Computed values

When LaMg11In (space group C2/m, no. 12) is calculated with r2SCAN, the volume per atom is 24.0 A^3/atom.